Calculated properties

A Cl atom (in ClH2Si; bonded to Si) of reacted SiH2Cl2 (split into ClH2Si (on O) and Cl (on Al)) on hydroxylated (1-102) surface of α-Al2O3 with OH coverages of 4.1 nm⁻² (terminal) and 4.1 nm⁻² (bridging) (areal coverage of 0.82 per square nanometer) was studied in r²SCAN+rVV10 (remark: other products may be lower), where its bond length Cl-Si equals 2.07 Å and its height above the adsorbate-free surface's top heavy atom equals 1.0 Å.